Pd₃Ti (space group I4/mmm), gold atom occupying a palladium lattice site (Au_Pd) (site 2 of 2), 1 in 24 by vdW-DF3-opt1 -> DOS within ~0.4 eV of EF 0.606 states/eV per atom
Sn₅NiY₃ (space group P31m), neutral tin monovacancy (V_Sn) (9-fold site), 27-atom cell by GAM -> DOS within ~0.4 eV of EF 0.604 states/eV per atom
Nb₅Se₄ (space group I4/m), titanium atom occupying a niobium lattice site (Ti_Nb) (7-fold site), 1 in 15 by HSE06 -> DOS within ~0.4 eV of EF 0.401 states/eV per atom
Mo₂SiGe₃ (space group Cm), neutral molybdenum monovacancy (V_Mo) (next to 8 Ge and 2 Si), 36-atom cell by r²SCAN+SOC -> DOS within ~0.4 eV of EF 0.170 states/eV per atom
Si₈CGe₇ (space group Pm), gallium atom occupying a silicon lattice site (Ga_Si) (site 3 of 8), 1 in 16 by LDA -> DOS within ~0.4 eV of EF 0.142 states/eV per atom
Y₅C (space group R-3m), neutral yttrium monovacancy (V_Y) (site 3 of 3), 24-atom cell by HSE06 -> DOS within ~0.4 eV of EF 0.998 states/eV per atom
L12 Fe₃Ge, tin atom occupying an iron lattice site (Sn_Fe), 16.7% Sn by AM05 -> DOS within ~0.4 eV of EF 0.848 states/eV per atom, spin polarisation in the vicinity of the Fermi level 12.28 %, total spin magnetic moment of the cell 3.976 μB, largest on-site spin moment 2.615 μB
NiCoPdFeMn₂ (space group I4mm) by PBEsol -> DOS within ~0.4 eV of EF 0.883 states/eV per atom, spin polarisation in the vicinity of the Fermi level -8.71 %, largest on-site spin moment 3.494 μB, Mn₂FePdNi₂–Mn₂FePdCo₂ mixing energy (P4mm endmembers as reference) 4.787 meV/atom